DFT results

A pair made of a C atom occupying a B lattice site and a C atom occupying a B lattice site in c-BN (charge +1, spin 1/2, about Cs symmetry, nucleus: B with 4 N at 1.55 to 1.60 Å, 2.56 Å from the atom with the most spin, mean of 2 alike) was studied in HSE06, where its boron-11 quadrupole coupling constant (QCC) equals 0.51 MHz, its quadrupolar asymmetry parameter ηQ equals 0.19, its Voronoi spin population of the atom equals 0.009 electrons, its integrated s spin density inside the atomic PAW sphere equals 0.001 electrons and its p-projected spin magnetization within the atom's PAW sphere equals 0.005 electrons.